First-principles data

## a-InGaZnO₄ obtained at a quenching rate of 3 K ps⁻¹, O atom (bonded to 1 In, 1 Ga and 1 Zn; to 1 Ga and 2 Zn without the defect; 2.86 Å from the defect) at interstitial H (charge -1; as H on metal; nearest metals Zn at 1.7 Å, Ga at 1.8 Å, Ga at 3.0 Å, Zn at 3.3 Å and Ga at 3.3 Å)
DFT-r2SCAN results
remark: not checked against measurements; a learned potential made the glass; usually not the lowest form at this charge; includes a lasting rearrangement of the glass; without the cell's charged background, about 0.2 eV higher per unit of positive charge; with the core hole its sign may differ
initial-state O 1s binding energy relative to the average for oxygen in the defect-free film: -0.15 eV
ΔE_B(O 1s, initial state) with respect to the same site in the defect-free cell: 0.15 eV